DFT results

a free-standing (001) film of 6 cation layers cut from polar orthorhombic (Pca21) Hf0.5Zr0.5O2, polar axis c, Hf and Zr in alternate planes, 1×2 cell, with 2 × (OH⁻ added on the positive face and H⁺ added on the negative face), doped with 1 N for O and 1 F for O per 53 Å² cell, dopants in the outermost cation layer at the polarization's positive face by r2SCAN on r2SCAN+rVV10 geometries (remark: not checked against measurements; includes a lasting rearrangement of the host; sensitive to the arrangement of H) => change in E_vac(positive polar face) − E_vac(negative polar face) due to doping -0.52 eV
adsorbed CHNH → adsorbed HCN + adsorbed H on θ-CuAl2(101) with Al/Cu termination by r2SCAN+rVV10//rev-vdW-DF2 (remark: not checked against measurements) => reaction energy for separately adsorbed reactants and products 0.15 eV
Mn solute at the bcc Mo Σ3 (110) twist boundary, substitutional solute on the Mo site, 2.37 atoms nm⁻² by LDA + Landauer transport (remark: the same calculation in r2SCAN missed its lab check on pure metals' clean boundaries; the functionals differ widely on the added resistance; what a magnetic solute adds depends strongly on the functional; the functionals differ on the solute's moment; may not be converged) => change in specific resistance relative to the clean grain boundary 0.067 fΩ m², resistance–area product (RA) 0.794 fΩ m², mean electron reflection probability 49.1 %, Landauer conductance per unit area 0.6176 ×10¹⁵ S/m²
clean GaP(110), etch step (*Cl)(*PCl)GaCl2 → the surface without it + GaCl3(g) (GaCl3 leaving; once the site has reacted with 3 Cl2), surface unit cell of 1.25 nm² by RPBE//r2SCAN+rVV10 (remark: not checked against measurements) => energy change of reaction through to fully separated products -0.10 eV
TiN(111) with a full next-N-site layer of O, one in three of them bearing H, band of the symmetric Ti-O stretch of OH bonded to three Ti (mixed with the symmetric Ti-O stretch of O bonded to three Ti; the lower in wavenumber of 2 such; one mode per cell), 0.9 nm² supercell by DFT-PBEsol (remark: such values missed their lab check in r2SCAN+rVV10; an idealized termination) => harmonic frequency 446 cm⁻¹
amorphous In-Zn mixed oxide with a molar In-to-Zn ratio of 2:1, Zn atom (neighbours O at 1.88, 1.91 and 2.01 Å; H at 1.93 Å; nearest metal In at 3.14 Å; 1.93 Å from the defect) at an O vacancy holding one H (charge +1; as H on metal; the missing O was bonded to 3 In and 1 Zn; nearest metals Zn at 2.0 Å, In at 2.1 Å, In at 2.2 Å, In at 2.8 Å and In at 3.5 Å) by r2SCAN ΔSCF (remark: not checked against measurements; a learned potential made the glass; without the cell's charged background, about 0.2 eV higher per unit of positive charge) => ΔBE(Zn 2p) relative to the Zn mean in the defect-free film 0.34 eV
interstitial hydrogen close to the interface of a HfO2/SiO2 bilayer on (001)-oriented Si0.75Ge0.25 biaxially strained to the Si lattice constant, 0.3 Å into the amorphous SiO2 from interface 4, the lower (001) face of Si0.75Ge0.25 against SiO2, bonded to 1 O at charge +1, bonded to 1 Si at charge -1, Fermi level at the VBM of Si0.75Ge0.25, against H2 molecules by hybrid DFT (HSE06) (remark: one site in one model; not converged with the cell's size; its depth differs with its charge; not checked against measurements) => formation energy, charge state -1 0.52 eV
rutile (titanium dioxide), vacancy on the titanium sublattice, total spin moment of 2 μB in the 0 charge state and 1 μB in the -1 charge state by HISS (remark: one charge is never the lowest (negative U); one vibration describes it poorly; depends on the cell's size; such values missed their lab check) => Huang-Rhys parameter for charge state 0, from the relaxed geometry of charge state -1 80, effective phonon energy at charge 0, 0/-1 configuration coordinate 20 meV, Huang-Rhys parameter for charge state -1, from the relaxed geometry of charge state 0 59, effective phonon energy at charge -1, 0/-1 configuration coordinate 29 meV
As dangling bond with mixed Al/Ga/In back bonds (one of each) near the As-terminated In0.5Ga0.5As(001)/Al2O3 interface, 1.0 Å into the In0.5Ga0.5As from interface 2, the lower As-terminated (001) face of In0.5Ga0.5As against Al2O3, total charge 0, reaction: As• + H2O → As-OH + H by HISS (remark: one path at one site in one model; the dangling bond's spin starts on another atom; the released atom ends up bonded, not free; an end point may not be fully relaxed; the path dips below its start; not checked against measurements) => ΔE_rxn 0.87 eV
Al(C2H5)2F* → Al(C2H5)F* + C2H5* on D0₂₃ ZrAl3(110) (Al-terminated) by r2SCAN+rVV10//rev-vdW-DF2 (remark: the same calculation in rev-vdW-DF2 missed its lab check; the top lies below the separated reactants or products) => barrier height from the adsorbed reactant to the transition state 0.03 eV, TS energy vs. gas-phase reactant -1.92 eV
La-substituted polar orthorhombic HfO2 with La on 6.25% of cation sites and 1.56% of the O sites vacant to compensate it, epitaxially strained to the (001) plane of the polar phase at +3% biaxial strain, in its own lowest-energy orientation, single Hf30La2O63 SQS by HSE06 on r2SCAN+rVV10 geometries (remark: not checked against measurements) => E_HOMO − E_HOMO(polar Pca2_1 film), anion-aligned -0.02 eV, CBM relative to the polar Pca21 film's CBM, anion-aligned 0.10 eV
scission of surface-bound CCHCCH(O)CH2CH2CC into surface-bound CCCH2CH2CH(C)O and CHC on Ir(100) by harmonic transition-state theory on r2SCAN+rVV10//rev-vdW-DF2 (remark: the same calculation in rev-vdW-DF2 missed its lab check on barriers) => base-10 logarithm of the forward reaction rate constant in s⁻¹ at 200 °C -1.2, base-10 logarithm of the forward reaction rate constant in s⁻¹ at 300 °C 1.3, base-10 logarithm of the forward reaction rate constant in s⁻¹ at 400 °C 3.2, log10 of the reverse rate constant in s⁻¹ at 300 °C, per site at unit coverages 0.1
amorphous Ga-Zn mixed oxide with a molar Ga-to-Zn ratio of 1:1, O atom (bonded to 2 Ga and 1 Zn at 1.83 to 2.01 Å), no defects, quench #8 by LAK on r2SCAN geometries (remark: such values missed their lab check; a learned potential made the glass) => oxygen-17 quadrupolar coupling C_Q 4.91 MHz
rutile tin dioxide (space group P42/mnm), rhodium atom occupying a tin lattice site, Q = +1, S = 1, pseudo-D2h symmetry by DD-PBE0 on HSE06 geometries => sum of O atomic spin populations 0.85 electrons, sum of Rh atomic spin populations 1.17 electrons, sum of Sn atomic spin populations -0.01 electrons
amorphous Al2O3 with 7.2 OH per nm², N atom (bonded to 2 H and C, and to Al of the surface) of intact adsorbed EtNH2, coverage 0.90 per nm² by r2SCAN on r2SCAN+rVV10 geometries (remark: one small patch, and a learned potential made the glass; the surface is metastable, as it has a lower form) => Q_Bader of N (ground state) -1.30 e, final-state Bader charge of N, including the core-hole charge -1.27 e, change in adsorbate Bader electron population from the ground state to the core-hole state (overestimates electron transfer) 0.11
ruthenium aluminide (space group Pm-3m), vacancy-assisted iridium migration, substitutional on the Al site, paired with an Al vacancy, chemical potentials limited by the elemental phases or spontaneous vacancy formation, competing compounds neglected by optB86b-vdW on r2SCAN geometries (remark: the same calculation in r2SCAN missed its lab check; an upper bound; the vacancy wasn't relaxed in its final electronic state; diffusion in real samples may be far faster) => diffusion activation energy at the equilibrium vacancy concentration under Ru-rich conditions 5.26 eV, diffusion activation energy at the equilibrium vacancy concentration under Al-rich conditions 6.52 eV
amorphous Ga-Zn oxide (Ga:Zn = 2:1), O atom (bonded to 2 Ga and 1 Zn; to 2 Ga and 2 Zn without the defect; 3.85 Å from the defect) at interstitial H (charge +1; as a hydroxyl; nearest metals Zn at 2.4 Å, Zn at 2.5 Å, Ga at 2.6 Å, Zn at 2.7 Å and Ga at 3.0 Å) by LAK on r2SCAN geometries (remark: such values missed their lab check; a learned potential made the glass; includes a lasting rearrangement of the glass) => oxygen-17 quadrupolar coupling C_Q 3.64 MHz
polar orthorhombic HfO2(111) thin film (space group Pca2_1) with nickel (111) top and bottom electrodes shorted together, thickness 6 cation planes, fcc-Ni strained in plane to the ferroelectric, atomically sharp interfaces, monodomain, polarization with respect to the cubic fluorite phase by r2SCAN+rVV10 (remark: not checked against measurements) => out-of-plane electric field in the film (negative when opposite to the polarization) 0.5 MV/cm
a-InGaZnO4 cooled at a rate of 3 × 10¹² K/s, O atom (bonded to 1 In, 1 Ga and 1 Zn; 2.59 Å from the defect) at an O vacancy (charge +2; the missing O was bonded to 2 In, 1 Ga and 1 Zn; nearest metals Zn at 2.3 Å, Ga at 2.3 Å, In at 2.4 Å, In at 2.4 Å and Zn at 3.7 Å) by DFT (r2SCAN) (remark: such values missed their lab check; a learned potential made the glass) => oxygen-17 quadrupolar coupling C_Q 5.16 MHz, electric-field-gradient (EFG) asymmetry η 0.26
a Si dangling bond (backed by two O and one Si) near the interface of SiO2 on Si(111), 1.4 Å into the amorphous SiO2 from interface 1, total charge 0, reaction: Si• + H2O → Si-OH + H by r2SCAN+rVV10 (remark: one path at one site in one model; the bonds that change differ from those named; the released atom ends up bonded, not free; an end point may not be fully relaxed; only one step of a longer route, starting from an intermediate; not checked against measurements) => backward barrier 0.67 eV
gas-phase protolysis NbCp(CO)4 + HCl → NbCl(CO)4 + CpH by transition-state theory with Eckart tunneling on ωB97M-V//ωB97X-D3(BJ) (remark: this method missed its lab check on rates; a lower saddle may exist) => base-10 logarithm of the high-pressure-limit probability of reaction per collision at 100 °C -25.0, base-10 logarithm of the high-pressure-limit probability of reaction per collision at 200 °C -20.6, base-10 logarithm of the high-pressure-limit probability of reaction per collision at 300 °C -17.7, base-10 logarithm of the high-pressure-limit probability of reaction per collision at 400 °C -15.6
amorphous SiOₓ with x = 1.5 (modelled as Si44O66), reaction Si-Si + HCl → Si-Cl + H-Si of one molecule with one Si-Si bond, at one 2.37 Å bond picked as typical, with the attacked Si bonded to 3 O and 1 Si, and the leaving Si to 2 O and 2 Si at angles of 99°, 109° and 117° to the bond by PBE0-D3(BJ) on r2SCAN+rVV10 geometries (remark: barely checked against measurements; the glass is a bond-switching model; other bonds change too; probably about 0.2 eV too low, to judge by coupled cluster on molecules) => energy of the activated complex relative to the free gas and the bare glass 2.05 eV, activation energy relative to the molecule's lowest-energy state next to the bond 1.19 eV
coherently strained Si0.5Ge0.5 on (001) silicon, Ge vacancy (charge -1; spin moment 1 μB; 7.8 Å into the Si0.5Ge0.5 from the interface; nearest its centre are Si at 1.9 Å, Si at 2.0 Å and Ge at 2.0 Å) in a stack by PBEsol on HSE06 geometries (remark: atoms' shifts narrowly missed their lab check; one small model of the interface) => defect-induced Ge 2p BE shift in the initial-state approximation (one atom, 4.4 Å from the defect center) -0.20 eV
a single Ta adatom on Rh(111) under 3% of biaxial tension by DFT-PBEsol (remark: the same calculation in r2SCAN+rVV10 missed its lab check on metal adatoms) => adsorption energy relative to the free atom (negative = bound) -9.017 eV
rutile TiO2 with 2 In for Ti and 1 O vacancy in 16 formula units, lowest arrangement found, stress-free, space group P1 by DD-PBE0 on r2SCAN+rVV10 geometries (remark: not checked against measurements; the rutile cell can't hold a distortion that may lower it) => calculated energy gap 3.48 eV
amorphous In-Zn mixed oxide with a molar In-to-Zn ratio of 1:5, O atom (bonded to 1 In and 3 Zn; 2.90 Å from the defect) at an O vacancy with one H 3.5 Å away (charge -1; as H on metal; the missing O was bonded to 1 In and 3 Zn; the metals nearest to the vacant site are In at 1.6 Å, Zn at 1.9 Å, Zn at 2.6 Å, Zn at 2.6 Å and Zn at 3.0 Å) by DFT (r2SCAN) (remark: not checked against measurements; a learned potential made the glass; metals trap two of the electrons, and in HSE06 such forms are almost never as stable as charge +1; includes a lasting rearrangement of the glass; without the cell's charged background, about 0.2 eV higher per unit of positive charge; with the core hole its sign may differ) => O 1s binding energy shift in the initial-state approximation, relative to the O mean in the pristine film 0.72 eV, O 1s BE shift (initial state only, same atom, defective minus pristine) 0.29 eV
gas-phase abstraction Mo((CH3)3CN)2(N(CH3)2)2 + OH → Mo((CH3)3CN)2(CH3NCH2)(N(CH3)2) + H2O by PW6B95-D3(BJ)//ωB97X-D3(BJ) (remark: the same calculation in ωB97M-V missed its lab check on transition metals' reaction enthalpies) => heat of reaction ΔH at 298 K -126.9 kJ/mol
glassy Ga2O3, one Ar atom, lowest-energy interstitial site of one cell, centre 1.49 Å from the nearest pristine host atom, shortest contact with the host Ar···O 2.67 Å, static configuration by r2SCAN+rVV10 (remark: a learned potential made the glass; bonds of the glass change) => highest harmonic vibrational wavenumber of the guest in the rigid glass 240 cm⁻¹, rigid-host harmonic frequency ω of guest mode 2 (in descending order of frequency) 150 cm⁻¹, 3rd largest harmonic wavenumber of the guest species with the host immobilized 130 cm⁻¹
an O vacancy with added N near the interface of amorphous SiO2 on amorphous InGaZnO4, 6.3 Å into the amorphous InGaZnO4 from interface 2 by hybrid DFT (HSE06) (remark: one site in one model; an unsure charge correction; a lower structure may be missing; includes a wider rearrangement of the stack; not checked against measurements) => binding energy of N relative to a free N atom (positive if bound), charge state +2 before and after binding 2.33 eV
wurtzite AlN with Ca on 16.7% of the cation sites and Hf on 16.7% of the cation sites, (0001) film at +2% biaxial strain, one quasi-random Al32Ca8Hf8N48 cell, uniform polarization reversal through the layered hexagonal structure by DFT-PBEsol (remark: the same calculation in r2SCAN+rVV10 missed its lab check; real films switch at far lower fields) => forward intrinsic coercive field (maximum-slope estimate from the switching path) 17.4 MV/cm, backward-switching intrinsic Ec, from the steepest gradient of the energy–polarization path 17.4 MV/cm
surface reaction SiH3Cl* → SiH3* + Cl* over MnP-structured RhSi(011), Si-terminated, axes b < a < c, with a preadsorbed F density of 10.1 per nm², 1.58 nm² surface supercell by harmonic transition-state theory on rev-vdW-DF2 (remark: this method missed its lab check on clean surfaces' barriers; the surface itself rearranges; the layer rearranges into a lower form than its reference; an adsorbed state may be short-lived; the layer has a lower arrangement that the search missed; the barrier may be too high, as the path starts above the reactants' lowest state; counts from the reactant's rearranged layer; the top may be too high, as its layer is in a higher form than the reactant's; may include a further rebuilding of the surface; a lower path, on which other bonds change too, may exist; DFT didn't follow the whole path) => base-10 logarithm of the forward reaction rate constant in s⁻¹ at 200 °C -23.5, base-10 logarithm of the forward reaction rate constant in s⁻¹ at 300 °C -17.2, base-10 logarithm of the forward reaction rate constant in s⁻¹ at 400 °C -12.8
clean Si(001)-2×1, reaction Bi (second layer) + Si (top layer) → Bi (top layer) + Si (second layer) (direct exchange between the top two layers; the two bonded atoms swap places directly, with no adatom or vacancy to help), 2.36 nm² cell by r2SCAN+rVV10 (remark: not checked against measurements) => reaction energy ΔE -1.61 eV